At the HSE06 level, Y on La's site next to a vacancy of O in hexagonal La2O3 (space group P-3m1) (charge +1, spin 1/2, on the O site with 6 La at a mean 2.73 Å, about Cs symmetry, nucleus: La with 6 O at 2.30 to 2.70 Å, 4.11 Å from the atom with the most spin) (remark: the isotropic part lacks core polarization) shows a lanthanum-139 principal hyperfine constant closest to zero of 102 MHz, a lanthanum-139 principal hyperfine constant A2 (second largest in magnitude) of 102 MHz and a principal ¹³⁹La hyperfine coupling of largest magnitude of 165 MHz.

According to HSE06, a lanthanum-on-hafnium substitution complexed with a lanthanum-on-hafnium substitution in m-HfO2 (charge -1, spin 1/2, about C1 symmetry, nucleus: La with 7 O at 2.20 to 2.54 Å, part of the defect, 2.54 Å from the atom with the most spin) (remark: this charge is never the stable one; the isotropic part lacks core polarization) has a lanthanum-139 principal hyperfine constant closest to zero of 8.67 MHz, a lanthanum-139 principal hyperfine constant A2 (second largest in magnitude) of 9.25 MHz and a principal ¹³⁹La hyperfine coupling of largest magnitude of 52.3 MHz.